Simulation summary

C5 Ta4 V1 [C2/m] (under 3 GPa pressure) was studied in DFT-r2SCAN, where its N(E) within ~0.2 eV of E_F equals 0.327 states/eV per atom.

As1 Ga2 In1 Sb2 [P3m1] (under 6 GPa pressure) was studied in DFT-PBEsol (remark: doubtful: the gap is so narrow that the bands may be inverted), where its harmonic mean of the directional hole effective masses equals 0.068 m₀.

Li2 Ti1 [P63/mmc] was studied in SevenNet-0 (machine-learned potential), where its bulk modulus equals 69 GPa.

cubic PbZrO3 [Pm-3m] was studied in DFT-HSE06, where its computed minimum direct energy gap equals 3.465 eV.

GaAlBP3 [P3m1] was studied in PET-MAD-S 1.6 (machine-learned potential) (remark: without LO-TO splitting), where its highest phonon wavenumber at q = 0 (without LO–TO splitting) equals 707 cm-1.

Al1 As4 B3 [Imm2] (under 3 GPa pressure) was studied in DFT (LDA), where its N(E) within ~0.4 eV of E_F equals 0.153 states/eV per atom.

Ga1 In1 La1 Pd1 [Cmmm] was studied in MACE-MPA-0 (machine-learned potential), where its isotropic shear modulus μ (Hill approximation) equals 28.87 GPa and its Hill-averaged Young's modulus equals 75.88 GPa.

Cd1 S3 Se1 Zn3 [R3m] (under uniaxial strain of -1% in the [0001] direction) was studied in DFT (LDA), where its computed minimum direct energy gap equals 1.276 eV.

Within DFT-PBEsol, C2 Ge1 Si3 [I-4m2] (biaxial ε_∥ = -4.5%, (001) plane) is found to have a N(E) within ~0.2 eV of E_F of 0.285 states/eV per atom and an average in-plane normal stress (+ tensile, − compressive) of -9.375 GPa.

Within DFT-HSE06, silicon carbide [P3m1] (biaxial ε_∥ = -3%, (10-10) plane) is found to have a computed minimum direct energy gap of 3.782 eV. In experiments on unstrained SiC (cubic, F-43m), the smallest direct gap is 6.0 eV (300 K).

Within RPBE, Al1 Ga1 In2 O6 [R3] (remark: doubtful: it includes the strain energy of another functional's geometry) is found to have an E_f of -1.76 eV per atom.

alumotantite (aluminum tantalate) (biaxial ε_∥ = -0.8%, (010) plane) was studied in DFT-PBEsol (remark: without LO-TO splitting), where its highest phonon wavenumber at q = 0 (without LO–TO splitting) equals 864 cm-1.

Ca1 Fe1 La2 O6 [R-3] (at the lattice parameters of SrLa2FeO6) was studied in DFT-PBEsol, where its largest local spin magnetic moment μ_spin equals 1.763 μ_B.

YSc2AlN4 [I4/mmm] was studied in DFT-PBE, where its electron effective mass equals 0.24 m₀.

Within DFT-PBE, Co1 Ni2 Si6 [P-3m1] (biaxial ε_∥ = -1.5%, (0001) plane) is found to have a N(E) within ~0.2 eV of E_F of 0.190 states/eV per atom and an average in-plane normal stress (+ tensile, − compressive) of -4.947 GPa.

Within GW (G₀W₀@PBE), rutile (titanium dioxide) (biaxial ε_∥ = +1.5%, (100) plane) is found to have a computed band-gap energy of 3.01 eV. As measured, unstrained TiO2 (rutile, P42/mnm) has a band gap of 3.0 eV (direct).